Calculated properties

Task: estimate the r2SCAN+rVV10 result for the band of the O-H stretch of weakly hydrogen-bonded OH bonded to Si (the lower in wavenumber of 2 such; one mode per cell) at the reacting site after the step O-Ru(C5H5)* + H2O + H2O → O-Ru(OH)* + CpH + H2O (earlier: RuCp2 binds at O-H and loses Cp as CpH) on α-cristobalite SiO2(101) with 4.9 single silanols per nm² (1.6 nm² cell) (remark: not checked against measurements; the product may have lower forms).
Answer: infrared intensity I_⊥ (per cell, field perpendicular to the surface plane) 0.7 km/mol

Q: What does r2SCAN+rVV10 give for the band of the Si-H stretch of SiH bonded to two Cl and Si (one mode per cell) at the reacting site after the step SiHCl3(g) → SiHCl2* + Cl* (at two neighbouring top atoms (bare Si and bare Si)) on otherwise H-covered Si(111) (1.2 nm² cell) (remark: not checked against measurements; the product may have lower forms)?
A: The infrared intensity I_⊥ (per cell, field perpendicular to the surface plane) is 1.2 km/mol.

Task: estimate the r2SCAN+rVV10 result for the band of the antisymmetric Si-H stretch of SiH2 bonded to two Si (one mode per cell) at the reacting site after the step Si2H6(g) → Si2H5* + H* (at the two atoms of one dimer (bare Si and bare Si)) on 2×1 reconstruction of clean Si0.25Ge0.75(001) (2.5 nm² supercell) (remark: not checked against measurements; the product may have lower forms).
Answer: infrared intensity I_⊥ (per cell, field perpendicular to the surface plane) 0.1 km/mol

Q: What does DFT (PBEsol) give for the band of the symmetric C-H stretch of CH2 bonded to C and Zn (one mode per cell) at the reacting site after the step O-SiMe3* + ZnEt2 → O-ZnEt* + SiMe3Et (earlier: SiMe3(NMe2) binds at O-H and loses NMe2 as HNMe2) on hydroxylated α-Al2O3(0001) (15.3 bridging OH/nm²) (1.4 nm² supercell) (remark: not checked against measurements; another conformer than in r2SCAN+rVV10; the product may have lower forms; rough, from few k-points)?
A: The I_IR per cell (in-plane, x + y) is 8.3 km/mol.

Task: estimate the rev-vdW-DF2 result for the band of the bend of CH bonded to two C and Ru (the 6th highest in wavenumber of 7 such; 2 modes per cell) at the reacting site after the step Ru(chd)(CO)3 → Ru(chd)(CO)2* + CO (chd = 1,3-cyclohexadiene) on β-Si3N4(0001) with 6.0 NH2/nm² and 6.0 NH/nm² (1.5 nm² supercell) (remark: not checked against measurements; the product may have lower forms).
Answer: infrared intensity I_⊥ (per cell, field perpendicular to the surface plane) 1.5 km/mol

Task: estimate the r2SCAN+rVV10 result for the band of the C-H stretch of CH3 bonded to N (the 3rd highest in wavenumber of 3 such; one mode per cell) at the reacting site after the step O-H* + Hf(NMe2)4 → O-Hf(NMe2)3* + HNMe2 on (10-10) face of AlN whose topmost Al atoms each carry one OH and whose topmost N atoms each carry one H (0.9 nm² supercell) (remark: not checked against measurements; noisy force constants; the product may have lower forms).
Answer: infrared intensity I_⊥ (per cell, field perpendicular to the surface plane) 7.8 km/mol

Q: What does DFT (PBEsol) give for the band of the antisymmetric Mo-F stretch of F bonded to Ir and Mo (one mode per cell) at the reacting site after the step MoF6 → MoF5* + F* on pristine Ir(111) slab (1.0 nm² supercell) (remark: not checked against measurements; the product may have lower forms)?
A: The infrared intensity I_⊥ (per cell, field perpendicular to the surface plane) is 0.0 km/mol.

Q: What does r2SCAN+rVV10 give for the band of the Ga-O stretch of OH bonded to Ga (one mode per cell) at the reacting site after the step O-MoO2Cl* + H2O → O-MoO2(OH)* + HCl (earlier: MoO2Cl2 binds at O-H and loses Cl as HCl) on amorphous InGaZnO4 with 6.9 OH per nm² (1.2 nm² cell) (remark: not checked against measurements; one small patch, and a learned potential made the glass; the product may have lower forms)?
A: The infrared intensity I_⊥ (per cell, field perpendicular to the surface plane) is 20 km/mol.

Task: estimate the r2SCAN+rVV10 result for the band of the umbrella of CH3 bonded to three Ru (one mode per cell) at the reacting site after the step InMe3 → InMe2* + Me* on pristine Ru(0001) slab (1.0 nm² supercell) (remark: not checked against measurements; the product may have lower forms).
Answer: infrared intensity I_⊥ (per cell, field perpendicular to the surface plane) 11 km/mol

Q: What does r2SCAN+rVV10 give for the band of the bend of SiH bonded to four Mo (the lower in wavenumber of 2 such; one mode per cell) at the reacting site after the step SiH3* → SiH2* + H* (earlier: SiH4 dissociates at its bond to H) on pristine Mo(110) slab (1.1 nm² supercell) (remark: not checked against measurements; the product may have lower forms)?
A: The infrared intensity I_⊥ (per cell, field perpendicular to the surface plane) is 0.0 km/mol.

Task: estimate the DFT (PBEsol) result for the band of the wag of NH2 bonded to two Hf (mixed with the Mo-O stretch of O bonded to Hf and Mo; one mode per cell) at the reacting site after the step N-H* + MoO2Cl2 → N-MoO2Cl* + HCl on aminated monoclinic-phase HfO2(001) surface with 3.8 nm⁻² bridging NH2 plus 3.8 nm⁻² bridging OH (1.1 nm² supercell) (remark: not checked against measurements; the product may have lower forms; rough, from few k-points).
Answer: I_IR per cell (in-plane, x + y) 390 km/mol